Simulation summary

HSE run on CuBi3O6 (P2/m) finished: calculated ε(lowest unoccupied) − ε(highest occupied) = 1.488 eV
DD-RSH-CAM run on Mg3Cd2ZnS6 (P3m1), Ga_Zn defect, 1/4 substitution finished: calculated ε(lowest unoccupied) − ε(highest occupied) = 0.000 eV
HSE run on ordered GeS0.25Se0.75 (P21), Ga_Ge defect (site 4 of 4), 1/16 substitution finished: calculated ε(lowest unoccupied) − ε(highest occupied) = 0.000 eV
r2SCAN+D3(BJ)-ATM run on MgB4 (Pnma), As substituting for B (6-fold site), 1 in 32 finished: calculated ε(lowest unoccupied) − ε(highest occupied) = 0.000 eV
DSH run on MgCd2SnO4 (Amm2), neutral Mg_i defect, 32-site supercell finished: calculated ε(lowest unoccupied) − ε(highest occupied) = 0.000 eV, total magnetic moment per cell = 0.000 Bohr magnetons, largest on-site spin moment = 0.000 Bohr magnetons
optB86b-vdW run on Ag2CdSnS4 (Pm) finished: calculated ε(lowest unoccupied) − ε(highest occupied) = 0.000 eV
WC run on GaAl5N6 (P3m1), C_N defect (site 5 of 6), 16.7% C-doped finished: calculated ε(lowest unoccupied) − ε(highest occupied) = 0.000 eV
DFT-LDA run on ordered InP0.6Sb0.4 (C2) finished: calculated ε(lowest unoccupied) − ε(highest occupied) = 0.000 eV
GGA-PBEsol run on B7P4AsSb2 (Cm), neutral Va_B defect (site 5 of 7), 28-site supercell finished: calculated ε(lowest unoccupied) − ε(highest occupied) = 0.000 eV
r2SCAN+D3(BJ) run on TiSnS3Se (P3m1), Bi substituting for S (site 6 of 6), 16.7% Bi finished: calculated ε(lowest unoccupied) − ε(highest occupied) = 0.000 eV
GGA-PBEsol run on In5GaP3As3 (Cm) finished: calculated ε(lowest unoccupied) − ε(highest occupied) = 0.125 eV
HSE run on In2Ga4AlSb7 (Imm2), neutral Sb vacancy (next to 1 Al and 3 Ga), 28-atom cell finished: calculated ε(lowest unoccupied) − ε(highest occupied) = 0.000 eV